Computed values

Hf5N4Te4 (space group P2/m); PBEsol; magnetization M: 0.00 μ_B/atom
Pb2ZrTcO6 (space group P21/c); HSE06; calculated direct band gap: 2.81 eV
HgZn4Te3Se2 (space group P1); HSE06 with spin-orbit coupling; minimum direct gap minus fundamental gap from HSE06 with spin-orbit coupling: 0.00 eV; Eg(HSE06) − Eg(HSE06+SOC): 0.21 eV
epsilon1-Cu3Ge (space group Pmmn); OFR2; crystallographic density Dx: 8.97 g/cm3; total density of states (TDOS) at EF: 0.27 per eV per atom